Relaxed structures from a DFT study of these cases:
- hydridodimethylaluminium adsorbed on a full inhibitor layer of (dimethylamino)trimethylsilane (bound by SiMe3(NMe2) + H* → SiC3H9* + C2H7N; 0.7 per nm²) on methylated amorphous SiO2 (a model of SiOCH), with 2.8 Si-CH3 and 1.4 OH per nm²
- the reaction O-H* + AlHMe2 → O-AlMe2* + H2 (AlHMe2 = hydridodimethylaluminium) at a full inhibitor layer of (dimethylamino)trimethylsilane (bound by SiMe3(NMe2) + H* → SiC3H9* + C2H7N; 0.7 per nm²) on methylated amorphous SiO2 (a model of SiOCH), with 2.8 Si-CH3 and 1.4 OH per nm²
- the reaction O-[C3H9Si]* + AlHMe2 → O-AlHMe* + [C3H9Si]Me (AlHMe2 = hydridodimethylaluminium) at a full inhibitor layer of (dimethylamino)trimethylsilane (bound by SiMe3(NMe2) + H* → SiC3H9* + C2H7N; 0.7 per nm²) on methylated amorphous SiO2 (a model of SiOCH), with 2.8 Si-CH3 and 1.4 OH per nm²
- the reaction O-H* + AlHMe2 → O-AlHMe* + CH4 (AlHMe2 = hydridodimethylaluminium) at a full inhibitor layer of (dimethylamino)trimethylsilane (bound by SiMe3(NMe2) + H* → SiC3H9* + C2H7N; 0.7 per nm²) on methylated amorphous SiO2 (a model of SiOCH), with 2.8 Si-CH3 and 1.4 OH per nm²

They can include metastable forms and reference structures, such as a clean host or a free molecule. Learned potentials proposed many of the starting structures, and made any amorphous part.

A slab (AlC9H35O56Si30), relaxed in r2SCAN+rVV10 with the first 34 atoms held:
131
Lattice="12.0481 0 0 -0.1842 12.0409 0 0 0 27.5" pbc="T T F"
H 6.495 8.504 6
H 1.397 2.37 6.221
H 5.891 4.253 6.189
H 11.44 11.547 6.235
O 0.269 11.591 6.618
O 0.771 2.226 6.933
O 8.161 3.645 7.092
H 10.633 4.226 7.212
Si 6.606 3.958 7.436
Si 6.571 8.685 7.449
Si 0.771 0.764 7.654
O 7.192 10.182 7.743
H 2.94 4.14 7.884
Si 9.444 3.98 8.027
O 5.941 2.668 8.148
O 7.549 7.546 8.092
O 5.076 8.57 8.086
O 2.237 0.405 8.21
O 6.488 5.182 8.481
O 9.145 0.083 8.704
O 11.695 0.874 8.784
O 9.067 5.368 8.81
O 3.884 10.753 8.875
O 9.703 2.679 8.951
Si 7.654 6.183 8.968
Si 7.948 10.878 9
Si 3.326 0.06 9.347
Si 10.2 1.178 9.301
Si 4.285 9.267 9.312
O 8.806 9.659 9.647
O 2.968 8.441 9.835
O 6.863 11.426 10.101
O 5.329 9.28 10.562
O 2.308 11.819 10.685
Si 3.015 4.303 9.326
O 3.026 5.899 9.443
O 4.467 1.164 9.658
Si 5.359 2.515 9.664
O 4.377 3.746 9.988
O 1.799 3.626 10.159
O 7.317 6.447 10.52
Si 2.855 7.018 10.563
O 6.518 2.618 10.803
O 10.317 1.1 10.909
Si 9.19 9.485 11.22
O 1.403 6.784 11.251
O 11.712 3.273 11.517
O 10.655 10.059 11.511
O 4.138 7.017 11.57
Si 1.277 3.326 11.664
O 9.016 7.969 11.73
Si 7.086 11.48 11.711
O 9.008 3.177 11.778
Si 10.427 2.378 11.912
Si 4.981 8.382 11.908
Si 7.572 2.444 12.023
Si 7.693 7.056 11.96
Si 1.997 0.303 12.126
O 7.899 0.863 12.106
O 8.161 10.357 12.099
O 1.963 1.941 12.208
O 0.3 11.87 12.354
O 6.416 7.93 12.513
O 1.633 4.589 12.659
Si 1.118 6.144 12.716
O 5.839 11.238 12.71
Si 11.38 10.676 12.816
O 3.982 9.219 12.863
O 8.035 5.915 13.038
O 2.733 11.598 13.239
O 11.642 6.194 13.285
O 10.713 1.904 13.419
O 0.21 9.429 13.357
O 7.05 2.829 13.512
O 1.881 7.2 13.704
Si 3.358 10.262 13.935
O 10.342 11.346 13.89
Si 1.105 8.504 14.34
Si 5.963 11.236 14.369
Si 10.285 0.81 14.528
Si 8.367 5.915 14.64
H 7.258 9.193 14.565
O 6.211 0.728 14.845
H 8.302 10.571 14.827
O 8.748 1.168 14.917
Si 7.297 1.927 14.868
Si 11.227 6.546 14.852
O 9.654 6.919 14.892
O 2.268 9.49 14.867
O 4.537 10.698 14.928
C 7.309 10.179 15.025
H 6.455 7.406 15.132
H 2.367 0.918 15.162
O 8.867 4.471 15.168
H 1.632 2.513 15.303
H 6.072 5.72 15.402
O 0.041 7.851 15.377
H 11.429 4.157 15.527
C 6.852 6.476 15.536
O 11.196 0.957 15.826
C 1.927 1.624 15.867
H 0.81 5.091 15.929
C 11.765 5.123 15.915
H 7.178 10.067 16.104
H 5.659 2.729 16.407
C 6.751 2.791 16.424
H 0.462 10.514 16.454
H 2.716 1.919 16.564
H 6.962 3.853 16.555
H 7.019 6.612 16.605
Si 0.479 0.914 16.8
Al 9.213 4.081 16.819
H 11.464 5.257 16.961
H 4.693 0.363 17.144
H 9.686 2.633 17.157
H 7.076 2.225 17.3
C 0.558 11.186 17.307
H 1.552 11.032 17.734
H 9.153 6.462 17.836
H 4.24 10.901 18.035
H 0.117 3.013 18.09
H 11.866 10.881 18.051
C 4.526 11.947 18.13
C 9.007 5.442 18.199
C 0.184 1.949 18.321
H 5.53 12.011 18.547
H 8.018 5.404 18.666
H 4.013 0.417 18.792
H 11.318 1.659 18.841
H 1.023 1.812 19.01
H 9.731 5.27 19.002

A slab (AlC8H31O56Si30), relaxed in r2SCAN+rVV10 with the first 34 atoms held:
126
Lattice="12.0481 0 0 -0.1842 12.0409 0 0 0 27.5" pbc="T T F"
H 6.495 8.504 6
H 1.397 2.37 6.221
H 5.891 4.253 6.189
H 11.44 11.547 6.235
O 0.269 11.591 6.618
O 0.771 2.226 6.933
O 8.161 3.645 7.092
H 10.633 4.226 7.212
Si 6.606 3.958 7.436
Si 6.571 8.685 7.449
Si 0.771 0.764 7.654
O 7.192 10.182 7.743
H 2.94 4.14 7.884
Si 9.444 3.98 8.027
O 5.941 2.668 8.148
O 7.549 7.546 8.092
O 5.076 8.57 8.086
O 2.237 0.405 8.21
O 6.488 5.182 8.481
O 9.145 0.083 8.704
O 11.695 0.874 8.784
O 9.067 5.368 8.81
O 3.884 10.753 8.875
O 9.703 2.679 8.951
Si 7.654 6.183 8.968
Si 7.948 10.878 9
Si 3.326 0.06 9.347
Si 10.2 1.178 9.301
Si 4.285 9.267 9.312
O 8.806 9.659 9.647
O 2.968 8.441 9.835
O 6.863 11.426 10.101
O 5.329 9.28 10.562
O 2.308 11.819 10.685
Si 3.015 4.303 9.325
O 3.026 5.899 9.436
O 4.466 1.165 9.658
Si 5.356 2.516 9.661
O 4.379 3.748 9.987
O 1.803 3.62 10.158
O 7.333 6.43 10.529
Si 2.851 7.015 10.559
O 6.52 2.616 10.793
O 10.314 1.101 10.911
O 1.395 6.778 11.235
Si 9.189 9.488 11.225
O 11.717 3.268 11.513
O 10.645 10.077 11.54
O 4.136 7.013 11.564
Si 1.283 3.326 11.665
O 9.016 7.97 11.731
Si 7.083 11.482 11.71
O 9.006 3.182 11.762
Si 10.426 2.386 11.907
Si 4.977 8.378 11.903
Si 7.572 2.451 12.012
Si 7.695 7.051 11.969
Si 2 0.299 12.127
O 7.887 0.868 12.12
O 8.16 10.363 12.1
O 1.966 1.939 12.212
O 0.303 11.872 12.375
O 6.417 7.938 12.496
O 1.636 4.594 12.651
Si 1.11 6.148 12.706
O 5.829 11.224 12.695
Si 11.364 10.697 12.849
O 3.982 9.209 12.866
O 8.014 5.939 13.089
O 2.747 11.588 13.228
O 11.637 6.189 13.279
O 10.692 1.936 13.426
O 0.165 9.444 13.417
O 7.049 2.86 13.496
O 1.876 7.221 13.672
Si 3.359 10.254 13.937
O 10.339 11.4 13.923
Si 1.096 8.499 14.353
Si 5.96 11.231 14.351
H 7.37 9.253 14.531
Si 10.264 0.867 14.554
Si 8.297 6.067 14.704
O 6.198 0.732 14.797
Si 7.255 1.948 14.847
H 8.311 10.687 14.843
H 1.914 0.982 14.887
Si 11.217 6.522 14.854
O 9.661 6.972 14.877
H 6.33 7.575 14.878
O 2.265 9.488 14.867
O 4.545 10.684 14.928
O 8.731 1.248 14.961
C 7.343 10.227 15.013
O 8.645 4.653 15.415
O 0.069 7.8 15.391
H 11.235 4.143 15.545
C 6.809 6.825 15.502
H 6.067 6.038 15.668
O 11.146 1.053 15.878
H 0.714 4.97 15.888
C 11.673 5.075 15.902
C 1.939 1.121 15.966
H 11.767 10.267 16.023
H 2.066 2.192 16.149
H 7.202 10.08 16.086
H 2.828 0.607 16.34
H 6.486 3.899 16.264
C 6.634 2.824 16.373
H 7.039 7.264 16.472
H 5.641 2.416 16.574
Si 0.383 0.531 16.795
H 11.387 5.228 16.946
C 0.025 10.73 16.96
Al 8.547 4.371 17.123
H 7.214 2.565 17.267
H 0.947 10.247 17.29
H 9.892 2.203 17.481
H 11.292 10.499 17.69
H 7.807 5.5 17.949
C 9.565 3.047 18.087
C 0.342 1.284 18.496
H 0.45 2.369 18.471
H 10.454 3.493 18.538
H 8.966 2.663 18.92
H 1.195 0.882 19.053
H 11.485 1.043 19.053

A slab (C7H28O56Si30), relaxed in r2SCAN+rVV10 with the first 34 atoms held:
121
Lattice="12.0481 0 0 -0.1842 12.0409 0 0 0 27.5" pbc="T T F"
H 6.495 8.504 6
H 1.397 2.37 6.221
H 5.891 4.253 6.189
H 11.44 11.547 6.235
O 0.269 11.591 6.618
O 0.771 2.226 6.933
O 8.161 3.645 7.092
H 10.633 4.226 7.212
Si 6.606 3.958 7.436
Si 6.571 8.685 7.449
Si 0.771 0.764 7.654
O 7.192 10.182 7.743
H 2.94 4.14 7.884
Si 9.444 3.98 8.027
O 5.941 2.668 8.148
O 7.549 7.546 8.092
O 5.076 8.57 8.086
O 2.237 0.405 8.21
O 6.488 5.182 8.481
O 9.145 0.083 8.704
O 11.695 0.874 8.784
O 9.067 5.368 8.81
O 3.884 10.753 8.875
O 9.703 2.679 8.951
Si 7.654 6.183 8.968
Si 7.948 10.878 9
Si 3.326 0.06 9.347
Si 10.2 1.178 9.301
Si 4.285 9.267 9.312
O 8.806 9.659 9.647
O 2.968 8.441 9.835
O 6.863 11.426 10.101
O 5.329 9.28 10.562
O 2.308 11.819 10.685
Si 3.011 4.297 9.327
O 3.019 5.894 9.452
O 4.468 1.164 9.658
Si 5.36 2.515 9.664
O 4.375 3.744 9.988
O 1.795 3.607 10.15
O 7.313 6.459 10.518
Si 2.858 7.019 10.566
O 6.52 2.623 10.799
O 10.331 1.102 10.905
Si 9.187 9.488 11.221
O 1.41 6.789 11.264
O 11.714 3.284 11.535
O 10.656 10.05 11.514
O 4.139 7.025 11.574
Si 1.282 3.318 11.661
O 9.016 7.973 11.733
Si 7.084 11.485 11.714
O 9.011 3.172 11.779
Si 10.431 2.376 11.913
Si 4.98 8.389 11.915
Si 7.574 2.439 12.019
Si 7.688 7.069 11.958
Si 1.999 0.295 12.128
O 7.917 0.864 12.075
O 8.155 10.356 12.101
O 1.953 1.93 12.211
O 0.312 11.835 12.352
O 6.413 7.934 12.522
O 1.677 4.577 12.644
Si 1.155 6.126 12.724
O 5.844 11.275 12.731
Si 11.405 10.635 12.817
O 3.99 9.231 12.876
O 8.04 5.924 13.023
O 2.736 11.602 13.246
O 11.687 6.148 13.313
O 0.224 9.373 13.34
O 10.733 1.858 13.403
O 7.032 2.799 13.506
O 1.918 7.18 13.717
Si 3.358 10.271 13.949
O 10.398 11.294 13.926
Si 1.124 8.477 14.345
Si 5.946 11.278 14.395
Si 10.286 0.768 14.504
Si 8.487 5.729 14.572
O 9.09 4.205 14.671
H 7.075 9.163 14.692
H 8.269 10.452 14.73
O 8.733 1.062 14.83
O 6.187 0.765 14.894
Si 7.335 1.913 14.871
Si 11.314 6.46 14.896
O 2.262 9.492 14.873
O 4.522 10.724 14.947
O 9.72 6.735 14.974
C 7.266 10.178 15.045
H 2.117 0.642 15.33
H 9.746 4.036 15.35
H 6.188 5.476 15.355
O 0.069 7.813 15.389
H 11.746 4.076 15.473
H 6.761 7.13 15.558
C 7.045 6.08 15.656
O 11.122 1.025 15.842
H 1.905 2.264 15.982
C 11.88 5.049 15.956
H 0.902 5.157 16.15
H 7.224 10.177 16.137
C 1.89 1.201 16.239
C 7.111 2.786 16.477
H 6.177 3.35 16.484
H 0.068 10.323 16.482
H 7.254 5.888 16.709
H 7.919 3.452 16.764
H 2.705 1.016 16.942
H 11.379 5.041 16.927
Si 0.248 0.709 16.959
H 7.021 2.005 17.236
C -0.002 10.94 17.379
H 11.107 10.685 17.877
H 0.819 10.651 18.038
H 11.918 2.812 18.21
C 11.903 1.748 18.454
H 10.916 1.508 18.857
H 0.587 1.582 19.248

A slab (AlC9H35O56Si30), relaxed in r2SCAN+rVV10 with the first 34 atoms held:
131
Lattice="12.0481 0 0 -0.1842 12.0409 0 0 0 27.5" pbc="T T F"
H 6.495 8.504 6
H 1.397 2.37 6.221
H 5.891 4.253 6.189
H 11.44 11.547 6.235
O 0.269 11.591 6.618
O 0.771 2.226 6.933
O 8.161 3.645 7.092
H 10.633 4.226 7.212
Si 6.606 3.958 7.436
Si 6.571 8.685 7.449
Si 0.771 0.764 7.654
O 7.192 10.182 7.743
H 2.94 4.14 7.884
Si 9.444 3.98 8.027
O 5.941 2.668 8.148
O 7.549 7.546 8.092
O 5.076 8.57 8.086
O 2.237 0.405 8.21
O 6.488 5.182 8.481
O 9.145 0.083 8.704
O 11.695 0.874 8.784
O 9.067 5.368 8.81
O 3.884 10.753 8.875
O 9.703 2.679 8.951
Si 7.654 6.183 8.968
Si 7.948 10.878 9
Si 3.326 0.06 9.347
Si 10.2 1.178 9.301
Si 4.285 9.267 9.312
O 8.806 9.659 9.647
O 2.968 8.441 9.835
O 6.863 11.426 10.101
O 5.329 9.28 10.562
O 2.308 11.819 10.685
Si 3.015 4.3 9.327
O 3.037 5.897 9.447
O 4.469 1.161 9.657
Si 5.359 2.512 9.662
O 4.375 3.739 9.991
O 1.792 3.625 10.151
O 7.317 6.451 10.522
Si 2.86 7.018 10.562
O 6.524 2.612 10.791
O 10.322 1.102 10.906
O 1.405 6.787 11.243
Si 9.185 9.483 11.22
O 11.708 3.281 11.527
O 10.652 10.051 11.504
O 4.135 7.026 11.578
Si 1.275 3.328 11.659
O 9.014 7.968 11.736
Si 7.085 11.482 11.713
O 9.007 3.172 11.785
Si 10.428 2.375 11.915
Si 4.98 8.388 11.914
Si 7.572 2.435 12.015
Si 7.69 7.058 11.964
Si 1.991 0.303 12.124
O 7.918 0.858 12.09
O 8.149 10.348 12.1
O 1.953 1.94 12.202
O 0.298 11.857 12.336
O 6.411 7.926 12.523
O 1.648 4.589 12.647
Si 1.13 6.142 12.706
O 5.839 11.271 12.724
Si 11.394 10.655 12.804
O 3.993 9.24 12.87
O 8.04 5.916 13.037
O 11.654 6.196 13.269
O 0.228 9.406 13.33
O 2.72 11.61 13.25
O 10.728 1.867 13.409
O 7.013 2.801 13.493
O 1.894 7.191 13.702
Si 3.349 10.275 13.94
O 10.363 11.31 13.892
Si 1.109 8.494 14.334
Si 5.946 11.266 14.385
Si 10.283 0.773 14.508
Si 8.47 5.748 14.597
O 9.063 4.225 14.749
H 7.098 9.16 14.659
H 8.271 10.463 14.734
O 6.192 0.751 14.887
O 8.732 1.116 14.879
Si 7.308 1.932 14.866
Si 11.298 6.486 14.864
O 2.267 9.484 14.865
O 4.516 10.728 14.941
H 2.115 2.062 14.985
O 9.706 6.758 14.973
C 7.268 10.17 15.033
H 3.814 1.639 15.21
H 11.7 4.117 15.371
H 6.173 5.515 15.4
O 0.045 7.841 15.37
H 6.732 7.182 15.525
H 9.472 3.993 15.592
C 2.969 2.164 15.66
H 3.221 3.228 15.706
C 7.026 6.14 15.668
O 11.13 0.944 15.857
H 0.968 5.148 15.936
C 11.928 5.067 15.86
H 7.213 10.147 16.124
C 6.953 2.821 16.44
H 5.933 3.21 16.39
H 1.073 11.539 16.606
H 7.62 3.627 16.721
H 7.242 5.999 16.728
H 11.524 5.052 16.873
H 2.748 11.109 16.954
H 0.426 2.663 17.083
H 6.966 2.075 17.238
Si 2.554 1.482 17.344
H 9.985 3.04 17.302
C 1.907 11.719 17.288
Al 10.659 1.595 17.378
C 1.036 2.436 17.969
H 4.829 1.147 18.222
H 1.614 11.365 18.28
H 1.256 3.414 18.402
C 3.964 1.73 18.547
H 4.274 2.776 18.611
H 0.502 1.862 18.736
H 9.231 11.91 18.755
C 10.379 0.379 18.861
H 10.96 11.64 18.887
H 3.696 1.395 19.552
H 10.368 0.878 19.833

A slab (AlC5H23O56Si29), relaxed in r2SCAN+rVV10 with the first 34 atoms held:
114
Lattice="12.0481 0 0 -0.1842 12.0409 0 0 0 27.5" pbc="T T F"
H 6.495 8.504 6
H 1.397 2.37 6.221
H 5.891 4.253 6.189
H 11.44 11.547 6.235
O 0.269 11.591 6.618
O 0.771 2.226 6.933
O 8.161 3.645 7.092
H 10.633 4.226 7.212
Si 6.606 3.958 7.436
Si 6.571 8.685 7.449
Si 0.771 0.764 7.654
O 7.192 10.182 7.743
H 2.94 4.14 7.884
Si 9.444 3.98 8.027
O 5.941 2.668 8.148
O 7.549 7.546 8.092
O 5.076 8.57 8.086
O 2.237 0.405 8.21
O 6.488 5.182 8.481
O 9.145 0.083 8.704
O 11.695 0.874 8.784
O 9.067 5.368 8.81
O 3.884 10.753 8.875
O 9.703 2.679 8.951
Si 7.654 6.183 8.968
Si 7.948 10.878 9
Si 3.326 0.06 9.347
Si 10.2 1.178 9.301
Si 4.285 9.267 9.312
O 8.806 9.659 9.647
O 2.968 8.441 9.835
O 6.863 11.426 10.101
O 5.329 9.28 10.562
O 2.308 11.819 10.685
Si 3.016 4.297 9.331
O 3.012 5.892 9.47
O 4.473 1.164 9.662
Si 5.368 2.514 9.67
O 4.385 3.745 9.99
O 1.803 3.597 10.15
O 7.306 6.462 10.517
Si 2.849 7.024 10.58
O 6.537 2.625 10.811
O 10.324 1.086 10.903
Si 9.204 9.479 11.211
O 1.406 6.796 11.288
O 11.727 3.261 11.539
O 10.685 10.023 11.467
O 4.134 7.033 11.584
Si 1.298 3.316 11.666
O 9.02 7.967 11.719
Si 7.095 11.465 11.715
Si 10.468 2.332 11.928
O 9.041 3.154 11.869
Si 4.968 8.402 11.919
Si 7.58 2.411 12.037
Si 7.675 7.091 11.952
Si 2.004 0.297 12.131
O 7.933 0.845 12.065
O 8.179 10.35 12.096
O 1.966 1.93 12.213
O 0.314 11.833 12.329
O 6.408 7.964 12.517
O 1.684 4.578 12.641
O 5.865 11.26 12.743
Si 1.156 6.124 12.75
Si 11.429 10.607 12.774
O 3.973 9.248 12.87
O 8.006 5.966 13.038
O 0.269 9.359 13.288
O 2.733 11.619 13.261
O 10.765 1.82 13.417
O 11.696 6.133 13.354
O 7.078 2.759 13.54
O 1.93 7.175 13.739
H 9.22 3.887 13.753
O 10.389 11.238 13.862
Si 3.352 10.283 13.956
Si 1.132 8.48 14.342
Si 5.965 11.245 14.409
Si 10.335 0.699 14.503
O 9.168 4.28 14.635
Si 8.501 5.773 14.58
H 7.081 9.116 14.681
O 8.786 1.014 14.843
H 8.279 10.4 14.766
O 6.233 0.725 14.926
Si 7.386 1.863 14.908
Si 11.303 6.478 14.937
O 2.254 9.51 14.883
O 4.529 10.716 14.948
O 9.712 6.807 14.965
C 7.268 10.124 15.055
H 6.223 5.482 15.421
O 0.06 7.856 15.383
H 11.486 4.153 15.711
C 7.097 6.058 15.727
H 6.826 7.116 15.702
O 11.244 0.832 15.809
C 11.851 5.122 16.05
H 0.896 5.094 16.081
H 7.201 10.103 16.146
C 7.235 2.769 16.495
H 6.332 3.378 16.526
H 8.097 3.395 16.71
H 7.343 5.804 16.758
H 10.724 9.666 16.804
H 11.499 5.286 17.071
Al 11.57 12.032 17.201
H 7.143 2.012 17.278
C 10.634 10.39 17.62
H 9.564 10.592 17.735
H 0.851 0.685 18.033
H 10.981 9.904 18.534
